{"formula": "clean (100)-oriented TiN surface", "case": "reaction MoO2Cl2 → MoO2Cl* + Cl* at a full inhibitor layer of ethanethiol (bound by EtSH → C2H5S* + ½ H2; 5.0 per nm²), 1.78 nm² supercell, gas pressure 10 Pa", "xc": "transition-state theory on r2SCAN+rVV10", "remark": "not checked against measurements; from a constrained structure, not a true saddle; other bonds change too; the product can fall back, so it assumes a further step that takes 1 s; with estimated vibrations", "lg(r_net / s⁻¹) per site, competing pathways excluded, T = 250 °C": 4.1, "lg(r_net / s⁻¹) per site, competing pathways excluded, T = 400 °C": 0.7, "lg(r_net / s⁻¹) per site, competing pathways excluded, T = 550 °C": -2.0}
{"formula": "amorphous In-Zn oxide (In:Zn = 1:1)", "case": "Zn atom (bonded to 4 O at 1.95 to 2.05 Å), defect-free, quenched sample 2", "xc": "HSE06 on r2SCAN geometries", "remark": "such values missed their lab check; a learned potential made the glass", "C_Q(⁶⁷Zn) [MHz]": 26.8}
{"formula": "a 4-layer stack of MoS2 in AbA BcB AbA BcB stacking", "case": "sites lettered from the bottom, anions in capitals", "xc": "rev-vdW-DF2 with spin-orbit coupling", "remark": "not checked against measurements", "calculated band gap [eV]": 0.96}
{"formula": "Σ11 (113)[1-10] symmetric tilt grain boundary in diamond-cubic Ge", "xc": "HSE", "remark": "not checked against measurements", "excess energy of the grain boundary per unit area [J m⁻²]": 0.378}
{"formula": "amorphous HfO2 with 6.7×10¹⁴ OH/cm²", "case": "reaction [CH3O3S]* + Hf(NMe2)4 → NMe2* + [CH3O3S]Hf(NMe2)3* (Hf(NMe2)4 = tetrakis(dimethylamido)hafnium) at a full inhibitor layer of methanesulfonic acid (bound by MeSO3H + OH* → CH3SO3* + H2O; 4.2 per nm²), cell footprint 1.19 nm²", "xc": "rev-vdW-DF2//r2SCAN+rVV10", "remark": "not checked against measurements; from a constrained structure, not a true saddle; one patch of a glass that a learned potential made; the constraint may raise the top", "ΔE‡ relative to the separated reactants [eV]": 1.29, "activation barrier relative to the adsorbed state [eV]": 2.04}
{"formula": "thermal ALD of Mo on Mo(110) using CpMo(CO)3H followed by HI and then H2", "case": "doses: 10 Pa for 2 s then 100 Pa for 10 s then 100 Pa for 10 s, with 5 s purges", "xc": "a mean-field microkinetic model on rev-vdW-DF2 (worse than guessing on published processes)", "remark": "this model missed its lab check; the model has no sink for the precursor's carbon, so any that stays limits growth; no growth of Mo, with solid MoC favoured; that may be false, as this functional puts deposition too far uphill", "net per-cycle Mo growth at 200 °C [atoms/nm²]": 0.00, "net per-cycle Mo growth at 300 °C [atoms/nm²]": 0.011}
{"formula": "low-density a-InGaZnO4 (ρ = 4.75 g/cm³)", "case": "O atom (bonded to 1 In and 2 Ga; 2.99 Å from the defect) at interstitial H (charge +1; as a hydroxyl; nearest metals Ga at 2.4 Å, Zn at 2.6 Å, Ga at 3.2 Å, In at 3.2 Å and Ga at 3.4 Å)", "xc": "LAK on r2SCAN geometries", "remark": "such values missed their lab check; a learned potential made the glass; includes a lasting rearrangement of the glass", "C_Q(¹⁷O) [MHz]": 3.26}
{"formula": "bare, smooth B20-PtAl (110) facet ending in an aluminum layer", "case": "cut with its top layer 0.65 Å above the next (Al/Pt) layer, primitive surface cell", "xc": "PBEsol + Boltzmann transport", "remark": "the same calculation in r2SCAN missed its lab check on pure metals; leaves out conduction by topological surface states", "1 - p (0 for a specular surface)": 0.333, "surface-scattering contribution to the resistivity–thickness product per surface, thick-film limit, averaged over current directions [μΩ cm nm]": 21.69, "(ρ − ρ_bulk)·d per surface of a thick film, current parallel to [001] [μΩ cm nm]": 17.57, "(ρ − ρ_bulk)·d per surface of a thick film, current parallel to [1-10] [μΩ cm nm]": 25.80, "surface diffuseness 1 − p of the unrelaxed structure (0 = fully specular)": 0.334, "(ρ_film − ρ0)·t/2 for a thick film with two identical, totally diffuse surfaces [μΩ cm nm]": 65.08}
{"formula": "the reaction Ir(C2H4)(Cp)* → Ir(Cp)* + C2H4* on Al/Ir-terminated IrAl(110)", "xc": "rev-vdW-DF2", "transition-state Ir–C bond length for the bond being broken [Å]": 2.86, "absolute value of the transition-state imaginary frequency, frozen slab [cm⁻¹]": 298, "net Bader charge of the adsorbate at the transition state [e]": -0.84, "ΔE_ZPE‡ for the forward reaction [eV]": -0.03}
{"formula": "amorphous SiO2 with 4.1×10¹⁴ OH/cm²", "case": "reaction O-H* + HfCp2Me2 → O-Hf(C5H5)2Me* + CH4 (HfCp2Me2 = bis(cyclopentadienyl)dimethylhafnium) at a full inhibitor layer of (dimethylamino)trimethylsilane (bound by SiMe3(NMe2) + H* → SiC3H9* + C2H7N; 2.8 per nm²), less one molecule per cell,, cell footprint 1.45 nm²", "xc": "optB88-vdW//r2SCAN+rVV10", "remark": "not checked against measurements; one patch of a glass that a learned potential made; the slab has a lower form", "ΔE‡ relative to the separated reactants [eV]": 0.07, "activation barrier relative to the adsorbed state [eV]": 1.10, "ΔETS, inhibited minus uninhibited surface, each at its best site [eV]": 1.12, "reaction energy from the separated reactants to the adsorbed products [eV]": -1.94, "overall reaction energy, separated reactants to separated products [eV]": -1.82}
{"formula": "Co(CO)3(NO) + O → Co(CO)2(NO) + CO2 reaction with all species adsorbed on Co(0001)", "xc": "harmonic transition-state theory on optB88-vdW//rev-vdW-DF2", "remark": "the same calculation in rev-vdW-DF2 missed its lab check on barriers; a ligand is bound by another atom than usual; only an estimate, as no saddle converged", "log10 of the forward rate coefficient in s⁻¹ per surface site at 200 °C, for unit coverages of the reactants": -2.7, "log10 of the forward rate coefficient in s⁻¹ per surface site at 300 °C, for unit coverages of the reactants": 0.3, "log10 of the forward rate coefficient in s⁻¹ per surface site at 400 °C, for unit coverages of the reactants": 2.3}
{"formula": "substrate-free ZrO2 film 8 cation layers thick, cut parallel to the (011) plane of the antipolar Pbca crystal", "case": "planes indexed using lattice constants 10.1, 5.3, 5.1 Å, after adsorption of 3 H2O on each face of the 74 Å² cell", "xc": "one-shot HSE06 on r2SCAN+rVV10 orbitals and geometries", "remark": "the same calculation in r2SCAN+rVV10 missed its lab check", "surface energy (mean of both faces, relative to the crystal and free H2O at 0 K) [J m⁻²]": 0.47, "energy of adsorption on the initially bare film, per H2O (negative when energetically favoured) [eV]": -1.750}